Simulation summary

Compound	Symmetry	Case	Functional	Remark	Result
TiSnPtSe6	No. 8	two-dimensional crystal, number of layers: 1	r²SCAN	-	EA 4.93 eV
ordered YScIn0.5Ga0.5N3	No. 5	-	GGA-PBEsol	-	harmonic mean of the directional hole effective masses 0.984 m₀; ΔE_mix vs. Imm2 YScInN3 and Imm2 YScGaN3 2.596 meV per atom
HfTiNbVO8	No. 8	-	GGA-PBEsol	-	average distance from V to its 5 nearest neighbors 1.988 Å; average distance from Nb to its 5 nearest neighbors 1.971 Å
SnPbGe2	No. 160	(11-20) face, t_film = 4.5 Å	GGA-PBE	-	avg. NN distance r_NN 2.696 Å; slab thickness between the outermost nuclei 2.998 Å; shortest nearest-neighbor distance 2.668 Å
RuCo3Si4	No. 146	-	WC	-	highest spin moment of any atom 0.214 μ_B
Pb3CdZnSe5	No. 8	-	GGA-PBE	-	mean atomic volume 27.4 A^3/atom
Zr2RuC	No. 194	neutral Ru interstitial, supercell size: 32 atoms	r²SCAN	doubtful: the cell's symmetry or starting geometry may have kept it from a lower structure	maximum host-atom displacement 0.432 Å
ordered Hf0.5Zr0.5O2	No. 11	(010) face, t_film = 3.6 Å	GGA-PBEsol	-	E_surf 0.99 J m⁻²